## (011)-oriented Na2BiSbO6 surface (#34)
r²SCAN results
ΔE_H* (anion site): -2.19 eV

## TiWO4 (P2/m), (10-3) surface
r2SCAN+U results
ΔE_H* (anion site): -0.12 eV

## (001)-oriented LiCoP2O7 surface (#4), on: anion
r2SCAN+U results
ΔE_H* (anion site): -2.56 eV

## dicalcium stannate (Ca2SnO4) (#55), (111) surface
r²SCAN results
ΔE_H* (anion site): -0.11 eV

## (42-1)-oriented monoclinic Y2MoO6 surface, on: anion
r2SCAN+U results
ΔE_H* (anion site): -1.25 eV

## Ra2CeOsO6 (Fm-3m), (100) surface, on: anion
r²SCAN results
ΔE_H* (anion site): -1.15 eV

## (11-1)-oriented CuNbO4 surface (#13), on: anion
r²SCAN results
ΔE_H* (anion site): -2.09 eV

## (001)-oriented Ba7Ir2O13 surface (#5)
r²SCAN results
ΔE_H* (anion site): -1.23 eV

## (110)-oriented Ba4CuNiTi2O12 surface (#12)
r²SCAN results
ΔE_H* (anion site): -2.57 eV

## (001)-oriented PbMgMo3O12 surface (#14), on: anion
r²SCAN results
ΔE_H* (anion site): -1.65 eV

## (001)-oriented HgMn6O13 surface (#2), on: anion
r2SCAN+U results
ΔE_H* (anion site): -0.94 eV

## (110)-oriented SrMgVO5 surface (#19), on: anion
r2SCAN+U results
ΔE_H* (anion site): -2.98 eV

## (001)-oriented Ti23RuO48 surface (#8), on: anion
r2SCAN+U results
ΔE_H* (anion site): -0.63 eV

## cobalt(III) oxyhydroxide (CoO(OH)) (#62), (110) surface, on: anion
r2SCAN+U results
ΔE_H* (anion site): -0.97 eV

## (01-2)-oriented La5Mo2O12 surface (#5)
r2SCAN+U results
ΔE_H* (anion site): -0.66 eV

## molybdic oxide (MoO3) (#18), (010) surface, on: anion
r²SCAN results
ΔE_H* (anion site): -1.06 eV

## (111)-oriented Nd3CuO6 surface (#12), on: anion
r²SCAN results
ΔE_H* (anion site): -1.64 eV

## (100)-oriented V2SiO4 surface (#227)
r2SCAN+U results
ΔE_H* (anion site): -0.56 eV

## (010)-oriented KCoP2O7 surface (#14), on: anion
r2SCAN+U results
ΔE_H* (anion site): -2.45 eV

## (001)-oriented Sr7MnTaW7O32 surface (#1), on: anion
r2SCAN+U+rVV10 results
ΔE_H* (anion site): -1.18 eV

## (010)-oriented Na2CaLa2V3O13 surface (#11), on: anion
r2SCAN+U results
ΔE_H* (anion site): -2.44 eV

## (100)-oriented Sr3MoO6 surface (#14), on: anion
r²SCAN results
ΔE_H* (anion site): -0.94 eV

## (001)-oriented Na3LiNiSn4O12 surface (#10), on: anion
r²SCAN results
ΔE_H* (anion site): -1.21 eV